First-principles data

* clean Ru(0001), reaction [CH2O3S]H* + RuO4 → [CH2O3S]ORuO2(OH)* at a full inhibitor layer of methanesulfonic acid (bound by MeSO3H → CH3SO3* + ½ H2; 5.7 per nm²), 10 Pa gas pressure, 1.57 nm² cell: transition-state theory on rev-vdW-DF2//r2SCAN+rVV10 (remark: not checked against measurements; each molecule is taken to wait as the bound ion; with estimated vibrations) decadic logarithm of the reverse reaction rate constant, k in s⁻¹, at 250 °C -2.0
* pristine TiN(100), reaction MoO2Cl2 → MoO2Cl* + Cl* at a full inhibitor layer of benzaldehyde (bound by benzaldehyde → benzaldehyde*; 2.2 per nm²), 10 Pa gas pressure, 1.78 nm² cell: transition-state theory on rev-vdW-DF2//r2SCAN+rVV10 (remark: not checked against measurements; from a constrained structure, not a true saddle; its electronic state is in doubt; other bonds change too; the inhibitors move aside, over an unknown barrier; with estimated vibrations) decadic logarithm of the reverse reaction rate constant, k in s⁻¹, at 400 °C 6.2
* clean Mo(110), reaction C4H10O3P* → C4H10O2P* + O* at a full inhibitor layer of butylphosphonic acid (bound by BuPO3H2 → PC4H10O3* + ½ H2; 5.9 per nm²), surface cell area 1.54 nm²: transition-state theory on rev-vdW-DF2//r2SCAN+rVV10 (remark: r2SCAN+rVV10 missed its lab check on layers' densities and losses; a structure isn't fully relaxed; other bonds change too; the products may lie far above their lowest places; with estimated vibrations) decadic logarithm of the reverse reaction rate constant, k in s⁻¹, at 250 °C -0.5
* clean Pt(111), reaction MoO2Cl2 → MoO2Cl* + Cl* at a full inhibitor layer of pyridine (bound by pyridine → C5H4N* + ½ H2; 4.2 per nm²), 10 Pa gas pressure, 1.67 nm² cell: transition-state theory on rev-vdW-DF2//r2SCAN+rVV10 (remark: not checked against measurements; from a constrained structure, not a true saddle; the inhibitors move aside, over an unknown barrier; the top may be a constrained point on the way into the layer; with estimated vibrations) decadic logarithm of the reverse reaction rate constant, k in s⁻¹, at 400 °C 9.4